formula, space group, system, functional, remark, result
WC, "P-6m2, #187", γ-line for a rigid shift of 1/3[11-20] on the (0001) plane, LDA on r2SCAN geometries, not checked against measurements, γ_us (normal relaxation only) 4699 mJ/m²
pseudomorphic Rh on Mo(100), -, 3 monolayers, r2SCAN+rVV10, the slab's magnetism may be an artefact, "electron work function 4.44 eV; d_min(first layer–Mo_sub) 2.56 Å; net Bader charge per atom of the first layer -0.50 e; abs(m_s) per atom in the topmost layer, Hirshfeld partitioning 1.14 μ_B; E_d − E_F of the surface layer -1.75 eV"